Task: estimate the PBEsol on HSE06 geometries result for a Ni-on-Si substitution in 4H-SiC (4H polytype, charge +1, spin 1/2, on the hexagonal site of Si, about Cs symmetry, nucleus: Ni with 4 C at 1.92 to 1.94 Å, part of the defect and with the most spin) (remark: transition-metal guests' couplings missed their lab check; much of the isotropic part may be the PAW potential's error; the orbital term is left out, and may be large).
Answer: A_iso(⁶¹Ni) 19.2 MHz